Calculated properties

## Re (P6$_3$/mmc), one carbon atom captured by a single vacancy, vacancies in thermal equilibrium, CH$_4$ and H$_2$ partial pressures of 1 bar each, neglecting compound formation
r2SCAN+rVV10 on rescaled r2SCAN geometries results
remark: not checked against measurements
log10 of the carbon solubility (atoms per host atom) at 100 °C: -45.1
log10 of the carbon solubility (atoms per host atom) at 400 °C: -22.4
log10 of the carbon solubility (atoms per host atom) at 800 °C: -11.6